DFT results

SiHMe3 adsorbed on bare NiSi(010), in the setting Pnma, whose b is the shortest axis, molecular adsorbate, areal density 0.89 nm⁻² by rev-vdW-DF2 (remark: the thin slab distorts; the surface is metastable, as it has a lower form) -> shortest bond from adsorbate H to surface Ni 1.67 Å
adsorbed H atom on the bare (110) surface of NiAl, coverage of 1.08 nm⁻² by rev-vdW-DF2 -> shortest bond from adsorbate H to surface Ni 1.70 Å